DFT results

O vacancy decorated with NH near the interface of amorphous HfO2 on amorphous In2O3, z = 2.4 Å into amorphous In2O3, with z = 0 at interface 1 by HSE06 (remark: one site in one model; the passivant doesn't stay bonded at the defect; its depth differs with its charge) -> net spin polarization N↑ − N↓ in charge state +2 0.00 Bohr magnetons
SiH(CH3)3* dissociation to Si(CH3)3* + H* at the (111) surface of copper by rev-vdW-DF2 -> Si-H bond length in the transition state (breaking bond) 1.89 Å, TS imaginary mode frequency with a frozen slab (absolute value) 264 cm^-1, net adsorbate charge at the transition state from Bader analysis 0.02 e, ZPE correction to the forward barrier -0.07 eV
O-site F dopant in low-density a-InGaZnO4 (4.75 g/cc), O site originally coordinated by Ga (1.80 Å) and two Zn (1.91 and 2.10 Å) by r²SCAN (remark: a learned potential made the glass; not checked against measurements; one site in one model; in a larger cell the conduction band may take its electrons) -> (+1/-1) transition level below the conduction band -0.77 eV
amorphous InGaZnO_x (In/Ga/Zn molar ratio 5/1/6), Zn atom (bonded to 5 O; 3.20 Å from the defect) at interstitial H (charge -1; as H on metal; nearest metals In at 1.8 Å, Zn at 2.2 Å, Zn at 2.5 Å, Zn at 3.2 Å and In at 3.3 Å) by HSE06 on r2SCAN geometries (remark: such values missed their lab check; a learned potential made the glass; usually not the lowest form at this charge) -> electric quadrupole interaction constant C_Q(⁶⁷Zn) -22.6 MHz
quartz (silicon(IV) oxide) (P3221, trigonal), point defect Cu_Si, charge 0, spin 3/2, about C2 symmetry, nucleus: O with 1 Si at 1.63 Å and 1 Cu at 1.79 Å, 1.79 Å from the atom with the most spin, mean of 2 alike by DD-PBE0 on HSE06 geometries -> isotropic part of the ¹⁷O hyperfine tensor -19.5 MHz, electron–nuclear dipolar coupling constant T for ¹⁷O (A∥ = A_iso + 2T) -19.5 MHz, ¹⁷O nuclear quadrupole coupling e²Qq/h -8.28 MHz, Voronoi spin population of the atom 0.435 electrons
monoclinic hafnium(IV) oxide, point defect Rh_Hf by DD-RSH-CAM -> closest rhodium–oxygen distance, charge state -1 1.95 Å, Δr(Rh) from the lattice site, q = -1 0.29 Å, closest rhodium–oxygen distance, charge state -2 1.99 Å, Δr(Rh) from the lattice site, q = -2 0.32 Å, closest rhodium–oxygen distance, charge state -3 1.98 Å, Δr(Rh) from the lattice site, q = -3 0.88 Å
elemental ruthenium (P63/mmc, hexagonal), B–vacancy complex, vacancies in thermal equilibrium, B2H6 and H2 partial pressures of 1 bar each, neglecting compound formation by r²SCAN (remark: not checked against measurements) -> log10 of the equilibrium concentration of dissolved B in atoms per host atom at 100 °C -18.9, log10 of the equilibrium concentration of dissolved B in atoms per host atom at 400 °C -7.4, log10 of the equilibrium concentration of dissolved B in atoms per host atom at 800 °C -2.0
a 4-atom Fe cluster on monolayer MoS2, lowest form found, unreacted with the surface by r2SCAN+rVV10 (remark: this method missed its lab check) -> E_b = [n E_adatom/slab − E_cluster/slab − (n − 1) E_slab]/n 0.69 eV, formation energy per atom relative to the bulk metal 2.13 eV, E_b = (E_slab + n E_atom − E_cluster/slab)/n 2.76 eV